Simulation summary

## In₃As₂Sb (space group Immm)
SCAN+rVV10 results
DOS near EF (about ±0.2 eV): 0.522 states/eV per atom